DFT results

* TaVO5 [Pmn21], biaxially strained by +0.8% in the (010) plane: WC strain energy per atom 1.749 meV atom⁻¹, mean in-plane stress (negative in compression) 2.656 GPa
* B27 TiSi, +1.5% strain applied along the [100] axis: DFT-PBEsol distance from silicon to the furthest atom in its first coordination sphere 2.762 Å, average lateral strain -0.397 %
* MgGeO3 [R32], biaxially strained by +0.8% in the (11-20) plane: DFT-r2SCAN strain energy per atom 1.277 meV atom⁻¹, mean in-plane stress (negative in compression) 3.021 GPa
* WSe3 [P6/mmm]: PW91 (remark: doubtful: it includes the strain energy of another functional's geometry) ΔE relative to P4/ncc 264.3 meV atom⁻¹
* Al2NP [P-6m2]: DFT (LDA) (remark: doubtful: the cell is unstable against strain in DFT) C11 168.6 GPa, C12 227.8 GPa, C13 33.50 GPa, C33 53.43 GPa, C44 12.10 GPa
* zinc-blende GeC [F-43m], -2.25% biaxial strain in the (110) plane, other dimensions held: DFT-PBEsol calculated Eg^dir 3.731 eV
* Cs2GeCl3I3 [R3m]: DFT-PBEsol cell length a 7.829 Å, c 18.61 Å, density ρ 4.164 g/cm³, mean nearest-neighbor separation 2.783 Å, d_min(Ge–first shell) 2.312 Å, distance from germanium to the furthest atom in its first coordination sphere 2.312 Å
* V2SbO6 [P42nm]: PBE+U cell length a 4.625 Å, c 9.337 Å